Q: What does the study of doping limits (r²SCAN+rVV10, against HSE06's band edges) give for PbGe$_{3}$S$_{4}$ (Pm, monoclinic)?
A: The n-type pinning energy below the CBM is 0.60 eV.

Q: What does r²SCAN+rVV10 give for BiGeTe3 (R-3)?
A: The cell volume per atom is 34.1 Å^3/atom.

Q: What does DFT-HSE06 give for Ba$_{3}$Fe$_{2}$O$_{6}$ (P2$_{1}$/c, monoclinic)?
A: The computed minimum vertical gap between the valence and conduction bands is 4.47 eV.

Q: What does DFT-r2SCAN give for L12 VPd$_{3}$?
A: The mass per unit volume is 10.55 g/cm3, the energy above the convex hull of competing phases is -6 meV per atom, the cohesive energy is 4.52 eV per atom and the electronic DOS g(E$_{F}$) is 0.86 per eV per atom.